AgTi2(AsO4)3 (R-3c) | r²SCAN | electron density of states mass 8.2 m_e | effective density of conduction states at 300 K 5.9e+20 per cm³ | distance to the next conduction band 0.06 eV | hole mass 5.8 m_e | hole density of states mass 9.3 m_e | effective density of valence states at 300 K 7.1e+20 per cm³